First-principles data

1. FeO in P2: r²SCAN+U density 5.79 g/cm³; vs experiment: FeO (wuestite, Fm-3m): density = 6 g/cm³
2. orthorhombic TbSI in Cmcm, no. 63: DFT (PBE) density 4.29 g/cm³, energy above competing phases -26 meV/atom; vs experiment: TbSI (hexagonal): density = 5.11 g/cm³ (X-ray density)
3. PbVO3 in P4mm: r²SCAN+U density 7.42 g/cm³, energy above competing phases 14 meV/atom
4. Rb2Pt7 in P-3m1: r2SCAN meta-GGA density 14.43 g/cm³, cohesive energy 4.40 eV/atom, states at Fermi level 1.05 per eV per atom
5. monoclinic YBiBr₆ in C2/m, no. 12: r²SCAN+D4 density 4.50 g/cm³, energy above competing phases 0 meV/atom
6. rhombohedral U₂Ag₉Al₈ in R3̄m, no. 166: DFT (PBE) density 7.85 g/cm³, energy above competing phases 98 meV/atom, cohesive energy 3.33 eV/atom, states at Fermi level 0.65 per eV per atom
7. trigonal LiCaBe₂Si₂ in P3̄m1, no. 164: r2SCAN meta-GGA density 2.18 g/cm³, energy above competing phases 90 meV/atom, cohesive energy 3.65 eV/atom, states at Fermi level 0.34 per eV per atom
8. ZrPS in P4/nmm: r2SCAN meta-GGA density 5.02 g/cm³, energy above competing phases 67 meV/atom, cohesive energy 5.42 eV/atom, states at Fermi level 0.32 per eV per atom
9. tetragonal ZnVO₃ in I4mm, no. 107: r2SCAN meta-GGA density 3.92 g/cm³, cohesive energy 5.11 eV/atom
10. cubic RbLiZrF₆ in F4̄3m, no. 216: DFT (PBE) density 3.33 g/cm³, cohesive energy 5.11 eV/atom
11. tetragonal RbAu₄In₄ in I4/m, no. 87: r²SCAN+rVV10 density 9.92 g/cm³, energy above competing phases 94 meV/atom, cohesive energy 3.17 eV/atom, states at Fermi level 0.27 per eV per atom
12. monoclinic Rb₂TeS₂ in C2/c, no. 15: r²SCAN+rVV10 density 3.79 g/cm³, energy above competing phases 22 meV/atom, cohesive energy 3.04 eV/atom
13. Rb2LiLuSb2 in Ibam: r2SCAN meta-GGA density 4.55 g/cm³, energy above competing phases -34 meV/atom, cohesive energy 2.94 eV/atom
14. NpRh2Ge2 in I4/mmm: DFT (PBE) density 10.90 g/cm³, energy above competing phases -37 meV/atom, cohesive energy 5.37 eV/atom, states at Fermi level 1.07 per eV per atom
15. CaFe4Al8 in I4/mmm: r2SCAN meta-GGA density 4.13 g/cm³, energy above competing phases -25 meV/atom, cohesive energy 4.11 eV/atom, states at Fermi level 0.45 per eV per atom
16. hexagonal RbV₃Sb₅ in P6/mmm, no. 191: DFT (PBEsol) density 6.01 g/cm³, states at Fermi level 0.73 per eV per atom
17. tetragonal WOs₂ in I4/mmm, no. 139: DFT (PBE) density 20.87 g/cm³, energy above competing phases 164 meV/atom, cohesive energy 8.29 eV/atom, states at Fermi level 1.09 per eV per atom
18. NaCaN in F-43m: r2SCAN meta-GGA density 2.63 g/cm³, energy above competing phases 118 meV/atom, cohesive energy 3.10 eV/atom
19. D023 Pd₃Tl: r2SCAN meta-GGA density 13.15 g/cm³, energy above competing phases -36 meV/atom, cohesive energy 3.84 eV/atom, states at Fermi level 0.20 per eV per atom
20. CoAlSi in Pnma: r2SCAN meta-GGA density 5.06 g/cm³, cohesive energy 4.64 eV/atom, states at Fermi level 0.281 per eV per atom
21. tetragonal SrMnNiP₂ in P4/nmm, no. 129: r2SCAN meta-GGA density 4.79 g/cm³, cohesive energy 4.21 eV/atom, states at Fermi level 0.37 per eV per atom
22. orthorhombic LaTaF₈ in Cccm, no. 66: r2SCAN meta-GGA density 4.33 g/cm³, energy above competing phases 45 meV/atom, cohesive energy 5.73 eV/atom
23. monoclinic Na₂Nb₃Tc₃Te₆ in Pm, no. 6: r²SCAN+rVV10 density 6.68 g/cm³, energy above competing phases -39 meV/atom, cohesive energy 4.72 eV/atom
24. monoclinic MoCl₂ in C2/m, no. 12: r²SCAN+U+rVV10 density 3.61 g/cm³, energy above competing phases 153 meV/atom; vs experiment: MoCl2 (Cmce): density = 3.71 g/cm³ (298 K)